Simulation summary

rev-vdW-DF2 gives HfI4 (solid) (structural motif: chains, space group: C2/c, formula units per primitive cell: 4) (remark: this method missed its lab check on differences between like compounds; melting and decomposition are ignored; the crystal's vibrations may need more k-points; this functional's sublimation energies depend on the pseudopotentials) a log10(p_vap/Pa) at 25 °C of -5.5, a log10(p_vap/Pa) at 150 °C of 0.5, a log10(p_vap/Pa) at 200 °C of 2.0, a log10(p_vap/Pa) at 250 °C of 3.2 and a solid–vapour equilibrium temperature at 1 Torr of 476 K.
B2GP-PLYP-D3(BJ)//ωB97X-D3(BJ) gives SbOCl3 → SbOCl2 + Cl (gas phase) (remark: not checked against measurements) a bond dissociation energy D_0 of 2.75 eV.
BEEF-vdW on rev-vdW-DF2 geometries predicts that an ordered monolayer of the amine C10H6F17N (R-NH2 → RNH2*, R = 1H,1H,2H,2H-perfluorodecyl) on bare Mo(110) (3.58 molecules per nm², 1 per cell) (remark: not checked against measurements) has an average reaction energy per adsorbate (uncoated surface and gas as reference, negative = favourable) of -1.61 eV and a bare-surface work function Φ_0 of 4.79 eV.
ωB97M-V//ωB97X-D3(BJ) gives the gas-phase dissociation MoCp2Br2⁺ → MoCp2Br⁺ + Br (remark: not checked against measurements; a ground state's spin is unsure) a dissociation energy (T = 0 K) of 1.87 eV.